Simulation summary

| Formula | Symmetry | Theory | Result |
|---|---|---|---|
| ScMgSb | P4/nmm, no. 129 | r²SCAN | Sc local moment 0.39 Bohr magnetons |
| Zr8Al2C3N3 | P-3m1, no. 164 | r²SCAN | width of the hyperbolic region 0.00 eV; ⟨ε2^inter⟩ (800–2500 nm) 34 |
| Pd21Sn2P6 | Fm-3m, no. 225 | r²SCAN | theoretical energy band gap 0.0 eV |
| AgHg2InS4 | I-42m, no. 121 | r²SCAN+rVV10 | electric field gradient Vzz at S -5.40 ×10²¹ V/m²; (Vxx − Vyy)/Vzz at the S site 0.38; modulus of the sulfur nuclear quadrupole coupling e²Qq/h 9.07 MHz; S NQR frequency ν_NQR (highest line) 4.64 MHz |